Q: What does ωB97M-V//r²SCAN+rVV10 with a CCSD(T) cluster correction give for the ligand transfer F* + BCl3 → Cl* + BFCl2, which hands Cl to a top Si atom (originally bonded to 3 O and 1 F) on α-cristobalite SiO2(101), θ(F) = 4.9 nm⁻² (lateral cell area of 1.63 nm²) (remark: r2SCAN+rVV10 missed its lab check on barriers)?
A: The activation barrier (from the adsorbed state) is 1.59 eV, the transition-state energy (relative to the separated reactants) is 1.25 eV, the reverse barrier (from the adsorbed products) is 1.61 eV and the overall barrier (largest rise from any state to a later one, desorption included) is 1.59 eV.